DFT-HSE06 predicts that Ca2PN3 (Cmc21, No. 36) has a calculated Eg of 3.55 eV.
DFT-HSE06 predicts that TiMoS2Te2 (P3m1, No. 156) (remark: doubtful: it includes the strain energy of another functional's geometry) has a ΔEf of -0.79 eV/atom.
PET-OMat-S (machine-learned potential) gives Fe3Co3Ni2 (P2/c, No. 13) (2:2 superlattice) a ΔEf of 0.01 eV/atom.
HSE12 gives CaLaSe2 (P4/mmm) a density of states within about 0.4 eV of the Fermi energy of 0.268 states/eV per atom.
DFT (LDA) gives Cs2Au2TeSe (Amm2, No. 38) (1:1 superlattice) a directional harmonic mean hole mass ⟨1/mh*⟩⁻¹ of 0.705 m0.
DFT-HSE06 gives TaMo3 (Fm-3m, No. 225) a calculated Eg of 0.00 eV.
SG4 predicts that W4Ir2PtAg (Pmm2, No. 25) has an average volume per atom of 15.0 Å³ per atom.
vdW-DF-cx gives φ-AgIn2 (I4/mcm) (remark: doubtful: it includes the strain energy of another functional's geometry) a ΔEf of -0.02 eV/atom.
SCAN gives MgSnSbAs (Cc, No. 9) a directional harmonic mean hole mass ⟨1/mh*⟩⁻¹ of 0.115 m0.
DFT-PBEsol gives Nb4Mn3Fe (Pmmm, No. 47) a density of states within about 0.4 eV of the Fermi energy of 0.711 states/eV per atom, an electron spin polarization in an energy window around EF of 22.76 % and a largest local magnetic moment (spin contribution) of 0.826 Bohr magnetons.
mBEEF predicts that Fe3Pd4Ni (I4/mmm, No. 139) (remark: doubtful: it includes the strain energy of another functional's geometry) has a ΔEf of -0.19 eV/atom.
SOGGA gives CoNiCuAl3 (Pmmm) (1 + 1 superlattice) (remark: doubtful: it includes the strain energy of another functional's geometry) a ΔEf of -0.50 eV/atom.
DFT-PBEsol predicts that tetragonal germanium arsenide has a ΔEf of 0.01 eV/atom.
DFT-r2SCAN gives ZrTiGe2O8 (P2/c, No. 13) (2:2 superlattice) a ΔEf of -2.63 eV/atom.
PET-OMat-S (machine-learned potential) predicts that Mn4BC (P4/mcc, No. 124) (1:1 superlattice) has a bulk modulus K of 248 GPa.
DFT-HSE06 gives MgZnC (P4/mmm, No. 123) (4:4 superlattice) a density of 4.562 g/cc, an average distance from each atom to its closest neighbor of 2.287 Å, a lattice parameter a of 3.746 Å, a c of 21.10 Å, an average nearest-neighbor distance around Mg (CN = 4) of 2.304 Å and an average nearest-neighbor distance around Zn (CN = 4) of 2.278 Å.
DFT-PBEsol predicts that LaPrFe2Ge6 (Pmn21, No. 31) (2:2 superlattice) has an average volume per atom of 17.9 Å³ per atom.
mBEEF predicts that MnCoPtAl (F-43m) (remark: doubtful: it includes the strain energy of another functional's geometry) has a ΔEf of -0.83 eV/atom.
DFT-PBEsol gives MgP2 (I4122) an electron band mass of 0.19 m0.
DFT-PBEsol predicts that TmAl3 (Pm-3m, No. 221) has a magnetic moment per atom of 0.31 μ_B/atom.
rev-vdW-DF2 predicts that PdPtTe2 (P-6m2) (2 + 2 superlattice) has a density of states within about 0.4 eV of the Fermi energy of 0.546 states/eV per atom.
DFT-r2SCAN predicts that WCo (Pmma, No. 51) has a calculated Eg of 0.00 eV.
WC predicts that ScGaInAlN4 (Pm, No. 6) (1:1 superlattice) has a median optical transition energy E_med of 6.020 eV.
rVV10 predicts that a free-standing 2D crystal of germanium phosphide (bilayer, parallel stacking, P over P) has a VBM depth below vacuum of 5.53 eV.